First-principles data

Within HLE16, manganese incorporated on the cadmium sublattice (Mn_{Cd}) (site 4 of 5) in Cd₅HgTe₆ in P1, no. 1 (1 of 10 replaced) is found to have a cell spin magnetic moment of 5.003 μ_B and a largest local spin magnetic moment μ_spin of 4.547 μ_B.
Within vdW-DF2, the (010) CrCo₅ surface in Cm, no. 8 (slab thickness = 4.9 Å) (remark: doubtful: it includes the strain energy of another functional's geometry) is found to have a surface energy of 2.16 J m⁻².
Within DFT-HSE06, the (110) surface of MnFeAl2 in Cmcm (8.1 Å film) (remark: doubtful) is found to have a WF of 4.59 eV.
Within PET-OMat-S (machine-learned potential), the (110) Pd₈Cu surface in I4/mmm, no. 139 (slab thickness = 17.3 Å) is found to have a surface energy of 1.45 J m⁻².
Within r2SCAN+D3(BJ), a neutral bismuth monovacancy (V_{Bi}) in Sr₂Bi₂O₅ in P2₁/c, no. 14 (36-atom supercell) is found to have a cell spin magnetic moment of 1 μ_B and a largest local spin magnetic moment μ_spin of 0.873 μ_B.
Within DFT-PBEsol, Cl substituting for S (4-fold site) in CaBiS2Br in C2/m (1 in 12) is found to have a substitution energy E_sub of 0.03 eV.
Ba₂CuSi₃ in Fmmm, no. 69 was studied in r2SCAN+rVV10, where its average volume per atom equals 24.9 A^3/atom.
the (112̄0) LaZnPS surface in R3̄m, no. 166 (slab thickness = 8.6 Å) was studied in DFT-HSE06, where its surface energy equals 0.51 J m⁻².
Within DFT-PBEsol, Ti₆SnSb₂ in P6̄2m, no. 189 is found to have an average volume per atom of 18.5 A^3/atom.
the (100) YHOSe surface in P2₁/m, no. 11 (slab thickness = 10.3 Å) was studied in r2SCAN+D3(BJ)-ATM, where its theoretical band gap E_g equals 2.68 eV.
Arsenic incorporated on the phosphorus sublattice (As_{P}) in Ta₄CoP in I422, no. 97 (1 of 4 replaced) was studied in r2SCAN+SOC, where its substitution energy E_sub equals 1.17 eV.
Within DD-r2SCANH, boron incorporated on the silicon sublattice (B_{Si}) in Sr-hardystonite (strontium zinc silicate) (1 of 8 replaced) (remark: doubtful) is found to have a theoretical widest DOS gap near the Fermi level E_F of 4.846 eV.
Within DFT-r2SCAN, carbon incorporated on the nitrogen sublattice (C_{N}) (site 2 of 8) in InAl₇N₈ in Pm, no. 6 (1 of 16 replaced) is found to have a cell spin magnetic moment of 1 μ_B and a largest local spin magnetic moment μ_spin of 0.438 μ_B.
Within HISS, InVSe₂ in P6̄m2, no. 187 is found to have a theoretical band gap E_g of 0.00 eV.
Within rVV10, niobium incorporated on the selenium sublattice (Nb_{Se}) (site 1 of 2) in γ-indium monoselenide in R3m, no. 160 (1 of 14 replaced) is found to have a theoretical ε(lowest unoccupied) − ε(highest occupied) of 0.000 eV.
the (110) TiTa₂C₂ surface in C2/c, no. 15 (slab thickness = 17.7 Å) was studied in vdW-DF2 (remark: doubtful: it includes the strain energy of another functional's geometry), where its surface energy equals 2.73 J m⁻².